DFT results

Q: What does TASK give for the N-decorated V_O near the interface between the (100) face of orthorhombic Hf0.5Zr0.5O2 and amorphous Al2O3 (0.0 Å into the a-Al2O3 from interface 1) (remark: one site in one model; shallow levels aren't counted; includes a wider rearrangement of the stack; a more oxidized form may be more stable; its depth differs with its charge)?
A: The stable charge with the Fermi level at the VBM of orthorhombic Hf0.5Zr0.5O2 is 5 e and the stable charge with the Fermi level at the CBM of orthorhombic Hf0.5Zr0.5O2 is -1 e.

Q: What does TASK give for the H-decorated V_O near the interface between the (100) face of orthorhombic Hf0.5Zr0.5O2 and amorphous SiO2 (at a depth of 1.8 Å in orthorhombic Hf0.5Zr0.5O2, measured from interface 1) (remark: one site in one model; shallow levels aren't counted; the passivant doesn't stay bonded at the defect; a nearby site is lower; a lower state of another sort isn't counted; includes a wider rearrangement of the stack; its depth differs with its charge)?
A: The stable charge with the Fermi level at the VBM of orthorhombic Hf0.5Zr0.5O2 is 3 e and the stable charge with the Fermi level at the CBM of orthorhombic Hf0.5Zr0.5O2 is -1 e.